Computed values

regular Si–O bond near the SiO2/4H-SiC interface on the polar faces, model 3, 0.2 Å into the amorphous SiO2 from interface 1, the Si face, (0001), of 4H-SiC against SiO2, total charge 0, reaction: Si-O + H2O → Si-OH + H-O / DFT (r2SCAN) (remark: one path at one site in one model; a route with other bond changes is lower; HSE06 and r2SCAN have different tops; r2SCAN's zero-point terms may not suit the hybrids; not checked against measurements) / TS energy referenced to the separated reactants, neutral site and gas-phase H2O 1.61 eV
a regular Si-O bond near the interface of orthorhombic HfO2(100) on amorphous SiO2, 0.6 Å into the amorphous SiO2 from interface 1, total charge 0, reaction: among the atoms of Si-O + H2O, a step that breaks Hf-O, Hf-O and O-H and forms Hf-O and O-H / HISS (remark: one path at one site in one model; a more direct path may be much lower; not checked against measurements) / TS energy referenced to the separated reactants, neutral site and gas-phase H2O 1.00 eV
regular Si-O bond near the interface of HfO2/SiO2 on Si0.75Ge0.25(001) strained to Si, 1.7 Å into the amorphous SiO2 from interface 1, the upper (001) face of Si0.75Ge0.25 against SiO2, total charge 0, reaction: among the atoms of Si-O + H2O, a step that breaks Hf-O and O-H and forms O-H and Si-O / DFT (r2SCAN) (remark: one path at one site in one model; a more direct path may be much lower; an end point may not be fully relaxed; not checked against measurements) / TS energy referenced to the separated reactants, neutral site and gas-phase H2O 1.36 eV